r2SCAN meta-GGA run on Cr₄WHf in F-43m, Mn at the Cr position (Mn(Cr)), 1 in every 16 substituted finished: unit-cell edge length a = 6.896 angstrom, doped-site bond distance d_avg, averaged over the 6 nearest neighbours = 2.434 angstrom, atomic volume change ΔΩ/Ω0 = -0.363 %
r2SCAN meta-GGA run on Al₃Ga₂InSb₆ in Cm, Hg at the Ga position (Hg(Ga)) (site 2 of 2), 1 in every 6 substituted finished: unit-cell edge length a = 14.63 angstrom, unit cell dimension b = 4.417 angstrom, c-axis lattice parameter = 12.47 angstrom, doped-site bond distance d_avg, averaged over the 4 nearest neighbours = 2.770 angstrom, atomic volume change ΔΩ/Ω0 = 0.790 %
r2SCAN meta-GGA run on SrP₃ in C2/m, Sb at the P position (Sb(P)) (site 4 of 4), 1 in every 24 substituted finished: unit-cell edge length a = 11.64 angstrom, unit cell dimension b = 7.512 angstrom, c-axis lattice parameter = 8.654 angstrom, doped-site bond distance d_avg, averaged over the 2 nearest neighbours = 2.521 angstrom, atomic volume change ΔΩ/Ω0 = 2.103 %
r2SCAN meta-GGA run on Al₂Ga₃As₅ in Cm, Sn at the As position (Sn(As)) (site 1 of 5), 1 in every 15 substituted finished: unit-cell edge length a = 6.975 angstrom, unit cell dimension b = 4.029 angstrom, c-axis lattice parameter = 16.67 angstrom, doped-site bond distance d_avg, averaged over the 4 nearest neighbours = 2.580 angstrom, atomic volume change ΔΩ/Ω0 = 1.738 %
r2SCAN meta-GGA run on Ti₂N₂O in Cmc2₁ finished: unit-cell edge length a = 10.04 angstrom, unit cell dimension b = 6.013 angstrom, c-axis lattice parameter = 5.418 angstrom, ρ_calc = 2.837 g/cm3, average distance from each atom to its closest neighbor = 1.847 angstrom, mean separation ⟨d⟩ between oxygen and its 2 closest neighbors = 1.813 angstrom
r²SCAN+rVV10 run on tin ditelluride in P6₃mc, Sb at the Te position (Sb(Te)) (site 1 of 2), 1 in every 16 substituted finished: unit-cell edge length a = 4.162 angstrom, c-axis lattice parameter = 13.10 angstrom, doped-site bond distance d_avg, averaged over the 3 nearest neighbours = 2.853 angstrom, atomic volume change ΔΩ/Ω0 = 3.014 %
r2SCAN meta-GGA run on In₃La₄ in R-3 finished: unit-cell edge length a = 14.84 angstrom, c-axis lattice parameter = 6.920 angstrom, ρ_calc = 6.794 g/cm3, average distance from each atom to its closest neighbor = 3.266 angstrom, minimum distance between any two atoms = 3.178 angstrom
r2SCAN meta-GGA run on InZnSc₆ in P4/mmm finished: unit-cell edge length a = 4.466 angstrom, c-axis lattice parameter = 8.882 angstrom